Simulation summary

Formula  Case  Theory  Energy of the slab's highest occupied electronic state, with the vacuum level at zero [eV]  E<sub>LUMO</sub> − E<sub>vac</sub> of the slab [eV]
(10-10)-oriented wurtzite ZnO with 1.5 HF/nm² adsorbed on a previously adsorbate-free surface  1.34 nm² cell  r2SCAN+rVV10  -6.52  -5.21